PET-OMAD-S (machine-learned potential) predicts that ZrSc2Pt3Hg3 (Amm2) has a compression modulus of 127 GPa.
PBEsol+SOC predicts that SnP2 (Pa-3) has a density of states N(E) averaged over approximately EF ± 0.4 eV of 0.244 states/eV per atom.
SCAN predicts that BaLa2SnO6 (R-3) has a theoretical electronic band gap of 4.1 eV.
PBEsol+DMFT predicts that FeNi3B4 (Pmm2) has a largest long-lived d-shell local moment in the paramagnetic state of 0.773 μB, a largest instantaneous d-electron local moment of 1.824 μB and a m*/m_band of 1.974.
HSE06 gives Ca3ScNSb2 (Immm) (+1% [010] uniaxial strain) a volume of 24 Å³/atom.
r2SCAN+SOC gives Zr5WZn2 (I4/mmm) ((110) biaxial strain, ε = -3%) a theoretical electronic band gap of 0.0 eV.
HSE06+D3 gives Hf3PtS2Se6 (P2/m) (+1% uniaxial strain along [010], other dimensions held) a theoretical lowest direct band-gap energy E_dir of 0.981 eV, an elastic strain energy of 0.955 meV per atom and a uniaxial stress (tension positive) of 1.371 GPa.
AM05 predicts that Pt2Tl3 (P-3m1) has an enthalpy of formation of 0.0 eV/atom.
MACE-MPA-0 (machine-learned potential) gives PbHg4S3Te2 (I4/mmm) a volume of 26 Å³/atom.
TASK predicts that WMo2Ni2 (I4mm) (-2.4% uniaxial strain along [001], other dimensions held) has a density of states N(E) averaged over approximately EF ± 0.2 eV of 0.290 states/eV per atom.
rVV10 predicts that C2Cl4N3P (Cmcm) ((001) biaxial strain, ε = -0.5%) (remark: doubtful) has an effective mass of electrons of 3.53 m_e.
SOGGA gives Sc5Sb4Se (I4/m) a density of states N(E) averaged over approximately EF ± 0.2 eV of 0.274 states/eV per atom.
SevenNet-l3i5 (machine-learned potential) predicts that Mn5Pt (Pmmm) has a compression modulus of 250 GPa.
In the lab, Ar (fcc, Fm-3m) at ambient pressure shows a band gap of 14.2 eV. DD-r2SCANH predicts that fcc argon (under 4 GPa pressure) has a theoretical lowest direct band-gap energy E_dir of 14.18 eV.
rSCAN gives Y4N3 (R-3m) a density of states N(E) averaged over approximately EF ± 0.2 eV of 0.233 states/eV per atom.
PET-OMat-S (machine-learned potential) gives scheelite-type lutetium orthovanadate (sheared by +1.5% between the [001] and [100] axes) an elastic strain energy of 0.439 meV per atom and a shear stress σs of 0.812 GPa.